{"compound": "NbLaBa₂O₆", "space_group": "C2/m", "method": "DFT-HSE06", "calculated band gap [eV]": 4.58}
{"compound": "Rb2AlBS4", "space_group": "Fddd", "method": "r²SCAN+rVV10", "calculated band gap [eV]": 3.35}